DFT results

At the HSE06 level, La on the Mg site (site 1 of 2) in MgCd₂ZnO₄ (Cm) (site fraction 1/4) (remark: doubtful: it includes the strain energy of another functional's geometry) shows a substitution energy of -1.45 eV. According to PET-OMat-S (machine-learned potential), Cu on the Pt site (next to 1 Mg and 11 Pt) in MgPt₈ (I4/mmm) (site fraction 1/24) has a substitution energy of -0.01 eV. According to r2SCAN, P on the O site (site 2 of 3) in strontium orthostannate (P4₂/ncm) (site fraction 1/16) has a substitution energy of 7.41 eV. According to HSE06, Cu on the Ru site in Nb₆RuIn (Pm3̄) (site fraction 1/4) has a substitution energy of 2.07 eV. At the PET-OMat-S+D3(BJ) (machine-learned potential) level, W substituting for Ga in beta-GaSe (P63/mmc) (1 in 16) shows a substitution energy of 3.77 eV. At the r2SCAN level, As on the Te site in Ga₄SnSb₂Te (I4̄2m) (site fraction 1/4) shows a substitution energy of 0.33 eV. At the SCAN+rVV10 level, Al substituting for Sn in SnS2 (I-42d) (1 in 10) (remark: doubtful: it includes the strain energy of another functional's geometry) shows a substitution energy of -0.81 eV. At the r2SCAN level, Bi on the Cu site (site 1 of 2) in Cu₃SbS₄ (Pmn2₁) (site fraction 1/12) shows a substitution energy of 1.10 eV. At the PET-OMat-S (machine-learned potential) level, Mn substituting for Sc in ScHfPd6 (P63/mmc) (1 in 4) shows a substitution energy of 2.55 eV. According to r2SCAN, K on the Ba site (5-fold site) in Ba₂OFAt (C2/m) (site fraction 1/12) has a substitution energy of 4.04 eV. At the r2SCAN+rVV10 level, Pd on the Co site (site 4 of 4) in ordered CoGe₀.₆₂₅Si₀.₃₇₅ (R3) (site fraction 1/16) shows a substitution energy of 0.18 eV. According to rVV10, S on the Se site (site 2 of 4) in TiMo₃Se₄Te₄ (P3m1) (site fraction 1/12) has a substitution energy of -0.42 eV. According to SOGGA, Sr on the Y site (site 3 of 3) in ordered Mg₀.₅Zn₁.₅Y (P3̄m1) (site fraction 1/12) (remark: doubtful: it includes the strain energy of another functional's geometry) has a substitution energy of 0.93 eV. According to r2SCAN, Hg on the B site in Ga₃BAs₄ (P1) (site fraction 1/4) has a substitution energy of -0.06 eV. At the TM level, Se on the Te site in LaBiTe (P4/nmm) (site fraction 1/8) (remark: doubtful: it includes the strain energy of another functional's geometry) shows a substitution energy of -0.51 eV. At the r2SCAN+SOC level, Cd on the In site in HgIn₂PbCl₄ (C2/m) (site fraction 1/6) shows a substitution energy of 0.47 eV. At the rMS-RPBEl level, Bi on the Pt site (site 1 of 2) in Ni3Ti-type TiPt₃ (site fraction 1/24) (remark: doubtful: it includes the strain energy of another functional's geometry) shows a substitution energy of 3.18 eV. According to SG4, La on the Sc site in ScIrAu₂ (P4/mmm) (site fraction 1/8) (remark: doubtful: it includes the strain energy of another functional's geometry) has a substitution energy of 1.24 eV. At the AM05 level, Hg on the Al site (13-fold site) in Ti₆Ir₇Al₁₆ (Fm3̄m) (site fraction 1/16) (remark: doubtful: it includes the strain energy of another functional's geometry) shows a substitution energy of 2.13 eV. According to PET-OMat-S (machine-learned potential), Bi substituting for S (next to 1 Cd and 3 Mg) in Mg3Cd4S4Se3 (P1) (1 in 8) has a substitution energy of 3.68 eV. At the r2SCAN level, Zn on the Ni site (6-fold site) in Ti₄Ni₇Ge₆ (Im3̄m) (site fraction 1/14) shows a substitution energy of 1.71 eV. At the r2SCAN level, Fe on the Ni site in wolframite-type nickel molybdate (site fraction 1/4) (remark: not the ground state) shows a substitution energy of -0.46 eV. According to r2SCAN, Hf on the Ti site in ZrTi₂H₄ (Fd3̄m) (site fraction 1/16) has a substitution energy of 0.38 eV. According to r2SCAN, Al on the B site in SrPt₂B (P3₂12) (site fraction 1/9) has a substitution energy of -0.53 eV.